crystal & system & functional & remark & log10 of the ZPE-corrected forward rate constant in s⁻¹ at 125 °C & log10 of the ZPE-corrected forward rate constant in s⁻¹ at 400 °C & log10 of the reverse-reaction rate per second with zero-point vibrational energy correction, 125 °C & log10 of the reverse-reaction rate per second with zero-point vibrational energy correction, 400 °C \\
\hline
C dangling bond (backed by three Si, a C adatom over a second-layer C) near the interface of SiO2 on the polar faces of 4H-SiC (model 2) & 0.5 Å into the amorphous SiO2 from interface 1, the Si face, (0001), of 4H-SiC against SiO2, total charge 0, reaction: C• + H2 → C-H + H & r2SCAN + transition-state theory with a kT/h prefactor & one path at one site in one model; the released atom ends up bonded, not free; the same calculation in HSE06 missed its lab check & 11.0 & 12.0 & -21.4 & -7.2 \\
a Ge dangling bond (backed by two Si and one Ge) near the interface of SiO2 on relaxed Si0.5Ge0.5(001) & 1.4 Å into the Si0.5Ge0.5 from interface 1, total charge 0, reaction: Ge-H + H2O → Ge-OH + H2 & HISS + transition-state theory with a kT/h prefactor & one path at one site in one model; not checked against measurements & -9.4 & 0.0 & -4.3 & 2.9 \\